DFT results

ZrTi2O in Cmmm, (100) surface, 11.7 Å film
functional: r2SCAN meta-GGA
density of states within about 0.2 eV of the Fermi level: 0.840 states/eV per atom

NiSe in R3m, neutral Se vacancy, 30-atom cell, Se-rich
functional: DFT-LDA
remark: doubtful: it includes the strain energy of another functional's geometry
defect formation energy: 2.88 eV

Ta2NbSe2Te4 in Cm, neutral Se-on-Ta antisite (6-fold site), 27-atom cell, from the pure elements
functional: PBE+D3(BJ)
defect formation energy: 2.29 eV

Ag$_2$Se(001) surface in P2$_1$2$_1$2$_1$, 15.4 Å thick film
functional: HSE06 hybrid DFT
ionization potential: 5.60 eV